Computed values

According to r²SCAN+U, cubic potassium hexafluorochromate(IV) (Fm-3m) has a ρ of 3.00 g/cm³ and an energy relative to competing phases of 16 meV/atom. According to r²SCAN+rVV10, cubic Na6SbSI (F-43m) has a magnetization M of 0.00 μB/atom. At the HSE06 hybrid DFT level, rhombohedral ThUO2N2 (R-3m) shows a calculated direct band gap of 3.66 eV. According to r2SCAN meta-GGA, Li3ScS3 (P63mc) has a magnetization M of 0.00 μB/atom. According to r2SCAN meta-GGA, orthorhombic Li2TiCl4 (Imma) has a ρ of 2.36 g/cm³, an energy relative to competing phases of 13 meV/atom and a cohesive energy of the solid of 3.81 eV per atom. According to DFT-LDA, Li2GeO3 (Cmc21) has a heat of formation of -2.23 eV per atom. At the GGA-PBE level, orthorhombic ScTi2Fe2Si3 (Cmcm) shows a calculated band gap Eg of 0.00 eV. According to r2SCAN meta-GGA, orthorhombic NaVCl3 (Cmcm) has a magnetization M of 0.00 μB/atom.